Calculated properties

bare MgO(100) surface, ligand transfer O* + BF3 → O-BF2* + F*, which hands F to a top Mg atom (originally bonded to 5 O), 1.41 nm² slab cell; rev-vdW-DF2//r2SCAN+rVV10 (remark: not checked against measurements); adsorption energy before reaction (negative if bound) -1.95 eV; reaction energy (from the separated reactants to the product) 0.06 eV